Simulation summary

* (101) face of α-cristobalite (SiO2) bearing 4.9 single silanols (≡Si–OH) per square nanometre, reaction O-SiH2(NEt2)* + H2O2 → O-SiH2(OOH)* + HNEt2 (co-reactant's ligand exchange; following O-H* + SiH2(NEt2)2 → O-SiH2(NEt2)* + HNEt2; the grafted Si is bonded to one O of the surface), cell area 1.63 nm²: HSE06-D3(BJ)//r2SCAN+rVV10 with a CCSD(T) cluster correction (remark: not checked against measurements) adsorption energy before reaction (negative if bound) -0.63 eV